When FeNi6Pd intermetallic (space group P4/mmm, tetragonal) is calculated with r2SCAN, the second-order elastic constant C11 is 285 GPa, the second-order elastic constant C12 is 175 GPa, the second-order elastic constant C13 is 167 GPa, the second-order elastic constant C33 is 293 GPa, the second-order elastic constant C44 is 127 GPa and the second-order elastic constant C66 is 139 GPa.
When the rubidium titanium chloride Rb3TiCl6 (space group P-1, triclinic) is calculated with r2SCAN+U+rVV10, the heat of formation is -2.1 eV/atom.
When HfRuPtCu intermetallic (space group Pmmm, orthorhombic) is calculated with r2SCAN (remark: metallic, and in good metals electrons carry most of the heat), the Pugh ratio (K/G) is 2.40, the vl is 4.72 km s⁻¹, the transverse wave speed cT is 2.44 km s⁻¹, the average elastic wave velocity vm is 2.74 km s⁻¹, the θD is 331 K and the amorphous limit of the lattice thermal conductivity is 0.88 W/mK.
When Sc2CrAl3 intermetallic (space group P6_3/mmc, hexagonal) is calculated with r2SCAN, the ε1 at 633 nm is -0.47 and the absorptive part ε2 of the complex permittivity for 633 nm light is 22.
When Gd5Mg3 (space group P4/mmm) is calculated with r2SCAN, the saturation magnetization is 1.96 T and the spin polarisation P(EF) is 1 %.
We ran r2SCAN+rVV10 on the silver magnesium gallium telluride AgMg2GaTe4 (space group I-42m, tetragonal) and found that its effective mass of conduction electrons within the a–b plane is 0.23 m_e and its electron m* (∥ c) is 0.28 m_e.
When BaSr2Au intermetallic (space group R3m, rhombohedral) is calculated with r2SCAN, the heat of formation is -0.4 eV/atom.
When Y3Pt2Si2 (space group Cmcm) is calculated with r2SCAN, the theoretical electronic band gap is 0.0 eV.
When Ru2HfGa intermetallic (space group P4/mmm, tetragonal) is calculated with r2SCAN, the average interband dielectric loss factor ε″ over the 800–2500 nm band is 10.
When BaCu2Ga2 intermetallic (space group C2/c, monoclinic) is calculated with r2SCAN, the imaginary part of the interband dielectric function at 0.5 eV is 59, the imaginary part of the interband dielectric function at 0.75 eV is 37, the imaginary part of the interband dielectric function at 1 eV is 28, the imaginary part of the interband dielectric function at 1.25 eV is 27, the imaginary part of the interband dielectric function at 1.5 eV is 23 and the imaginary part of the interband dielectric function at 2 eV is 17.
When CrNbO4 (space group Pbcn) is calculated with r2SCAN+U, the average Cr Bader charge is 1.93 e, the average Nb Bader charge is 2.87 e and the average O Bader charge is -1.20 e.
When Sr3CuGa2 intermetallic (space group Pnma, orthorhombic) is calculated with r2SCAN, the orbital-resolved DOS at EF for Sr 4d (eV⁻¹ per Sr atom) is 0.52, the orbital-resolved DOS at EF for Cu 3d (eV⁻¹ per Cu atom) is 0.13, the orbital-resolved DOS at EF for Ga 4s (eV⁻¹ per Ga atom) is 0.016 and the orbital-resolved DOS at EF for Ga 4p (eV⁻¹ per Ga atom) is 1.21.
When the barium neodymium manganese oxide BaNdMn2O5 (space group P4/mmm, tetragonal) is calculated with r2SCAN+U, the shear modulus μ is 74.1 GPa, the Young's modulus of elasticity is 187 GPa, the Poisson's ratio (μ) is 0.26, the crystallographic density Dx is 6.41 g/cm³, the bulk modulus (K) is 127 GPa and the universal elastic anisotropy (AU) is 0.49.
We ran r2SCAN+rVV10 on the barium nickel phosphide Ba2NiP (space group R3m, rhombohedral) and found that its electric field gradient (EFG) Vzz at nickel nuclei is 7.98 ×10²¹ V/m², its Ni quadrupolar asymmetry parameter ηQ is 0.00, its Ni quadrupolar coupling constant CQ (absolute value) is 31.3 MHz, its highest ν_NQR(Ni) is 15.6 MHz, its electric field gradient (EFG) Vzz at phosphorus nuclei is -2.45 ×10²¹ V/m² and its P quadrupolar asymmetry parameter ηQ is 0.00.
We ran r2SCAN on the niobium indium silicide Nb12In3Si (space group Pmmm, orthorhombic) and found that its minimum Nb–Nb interatomic distance is 2.50 Å, its minimum niobium–silicon bond distance d_min is 2.81 Å and its minimum niobium–indium bond distance d_min is 2.94 Å.
When the radium aluminum selenide RaAl2Se4 (space group I422, tetragonal) is calculated with r2SCAN + SOC, the spin-splitting energy ΔE (VB) is 8 meV, the VB spin-splitting coefficient α is 0.18 eV Å and the spin splitting ΔCB is 0.00 meV.